First-principles data

- CdGaBiTe [Cm]: SevenNet-l3i5 (machine-learned potential) G$_{Hill}$ 11.92 GPa, isotropic Young's modulus in the Voigt–Reuss–Hill (VRH) scheme 32.12 GPa, elastic stiffness coefficient c$_{11}$ 52.54 GPa, elastic stiffness coefficient c$_{12}$ 28.01 GPa, elastic stiffness coefficient c$_{13}$ 24.00 GPa, elastic stiffness coefficient c$_{33}$ 57.98 GPa
- orthorhombic Cd$_2$GeAs$_4$ [Pnma], Mn-for-Cd substitution, 1 of 8 replaced: PBEsol+SOC (remark: doubtful: the moment doesn't fit the electron count, so bands are partly filled on this k-mesh) M$_{tot}$ per cell 4.885 Bohr magnetons, largest local magnetic moment (spin contribution) 4.079 Bohr magnetons, maximum magnitude of the site-projected orbital moment 0.009 Bohr magnetons
- Pt2AgAuGa4 [Pm]: DFT (PBEsol) volume 16.4 Å³/atom
- Cu4Hg2Sn2SeSTe6 [Cm]: DFT (r2SCAN) Cu$_2$HgSnSeTe$_3$–Cu$_2$HgSnSTe$_3$ mixing energy (Cm endmembers as reference) 0.725 meV/atom
- trigonal Li$_2$Ta$_2$Se$_3$S [P3m1], As-for-Se substitution (site 3 of 3), 1 of 12 replaced: TASK calculated max. energy gap near E$_F$ 0.978 eV, calculated E$_{LUMO}$ − E$_{HOMO}$ 0.000 eV
- monoclinic CaBiS$_2$Br(110) surface [C2/m], 7.7 Å thick layer: DFT (r2SCAN) EA 3.81 eV
- CaY2HfAs4 [P2/m]: HSEsol near-Fermi-level density of states (DOS, window half-width ≈ 0.4 eV) 0.104 states/eV per atom
- Ni7Ge [P-6m2]: AM05 near-Fermi-level density of states (DOS, window half-width ≈ 0.4 eV) 1.408 states/eV per atom, spin polarization near the Fermi level -36.77 %, largest local magnetic moment (spin contribution) 0.542 Bohr magnetons
- rhombohedral YZrP$_2$(10$\bar{1}$0) surface [R$\bar{3}$m], 5.5 Å thick layer: hybrid DFT (HSE06) (remark: doubtful: it includes the strain energy of another functional's geometry) surface energy 2.00 J/m2
- cubic CaAuAgIn [F$\bar{4}$3m], neutral missing Ca atom, simulation box of 32 atoms: DFT (r2SCAN) average outward displacement of the defect's nearest neighbors -0.554 angstrom, maximum host-atom displacement 1.174 angstrom
- trigonal HfZrBiSb(11$\bar{2}$0) surface [P$\bar{3}$m1], 6.2 Å thick layer: DFT (r2SCAN) surface energy 1.16 J/m2
- Sr8RhAu2 [C2/m]: rev-vdW-DF2 near-Fermi-level density of states (DOS, window half-width ≈ 0.4 eV) 0.711 states/eV per atom